Simulation summary

Crystal & Symmetry & Method & Remark & Enthalpy of mixing ΔH$_{mix}$ from the P21/m end members HfTiSi$_4$ and HfTaSi$_4$ [meV/atom] \\
\hline
Hf$_2$TaTiSi$_8$ & Pm & r2SCAN meta-GGA & doubtful: it includes the strain energy of another functional's geometry & -4.122 \\